Calculated properties

| compound | symmetry | system | method | remark | result |
|---|---|---|---|---|---|
| bare β-Si3N4(0001) | - | O atom (bonded to C and Ti, and to Si of the surface; one of 2 alike) of intact adsorbed Ti(OiPr)4, coverage 0.67 per nm² | PBEsol ΔSCF on r²SCAN+rVV10 geometries | not checked against measurements; the surface is metastable, as it has a lower form | core-electron binding-energy shift of O 1s relative to O bonded to C and Ti in Ti(OiPr)4 vapour 1.99 eV |
| TiN(111)/m-HfO2(001)/TiN(111) stack | - | O atom (bonded to 3 Hf at 2.01 to 2.12 Å; 2.4 Å from the defect's centre; 3.2 Å into the monoclinic HfO2(001) from the electrode's outer plane) at interstitial H (0.9 Å outside the electrode's outer plane) in a stack | LAK ΔSCF on r²SCAN geometries | atoms' shifts narrowly missed their lab check; one small model of the interface; the oxide's binding energies are probably too high | O 1s BE (vs. E_F, calibrated to one measured line) 531.26 eV |
| clean W(110) surface | - | O atom (bonded to C and Si, and to W of the surface; one of 2 alike) of intact adsorbed Si(OEt)4, adsorbed at a surface density of 0.88 × 10¹⁴ per cm² | r²SCAN ΔSCF on r²SCAN+rVV10 geometries | its lab check passed, but had no case like this; partly dissociated, with a bond stretched by over 18%; at best metastable, as a reacted form is lower | O 1s binding energy (referenced to the Fermi level, calibrated to one measured line) 532.17 eV |
| gaseous C(OH)2 | - | name: dihydroxocarbon | binary-encounter-Bethe (BEB) theory on G0W0 levels//ωB97X-D3(BJ) | this method missed its lab check | σ_max (total electron-impact ionization) 5.75 Å² |
| bixbyite indium sesquioxide | - | Al_{In}–Mo_{In} pair, charge +1, spin 1, on the In site with 6 O at a mean 2.18 Å and the In site with 6 O at a mean 2.19 Å, about C1 symmetry, nucleus: Mo with 6 O at 2.01 to 2.17 Å, part of the defect and with the most spin | PBEsol on HSE06 geometries | not a gapped ground state in this method | atomic spin population (Voronoi partitioning) 1.327 electrons |
| Sc at the Mo/α-Al2O3 coincidence phase boundary, (110) plane of Mo against the Al-terminated (0001) plane of α-Al2O3 | - | 1 solute per 0.77 nm², 11:4 surface unit cell match, twist angle 7.1°, Al2O3 strain 2.4% and -3.9% | r²SCAN | not checked against measurements; an idealized interface, with no sites tried inside the Al2O3; the cell's two interfaces act on each other across the thin layer | ΔE_seg^s, bulk Mo substitutional site → Mo fracture surface (negative if segregation is favored) -1.57 eV |
| 2H-tungsten disulphide | P63/mmc, no. 194 | Nb_{W}–H_{i} pair, 2H polytype, at the measured lattice, charge 0, atom: W with 1 H at 1.84 Å and 6 S at 2.39 to 2.44 Å, 1.8 Å from the defect | HSE06 ΔSCF on r²SCAN geometries | such values missed their lab check, which had only other elements | W 4f binding energy shift with respect to the pristine bulk 0.37 eV |
| cubic diamond (carbon) | - | Be_{C}–Sn_{C} pair, lowest-energy configuration for each charge state | r²SCAN | - | lowest principal value of the force dipole tensor at defect charge q = +1, Fermi level at the top of the valence band (positive when it dilates the crystal) 23.3 eV; second-largest principal value of the elastic dipole tensor P_ij at q = +1 with the Fermi level at the valence band edge (positive sign for expansion) 51.1 eV; elastic dipole tensor, max. principal value (q = +1, E_F at VBM, > 0 for expansion) 58.9 eV |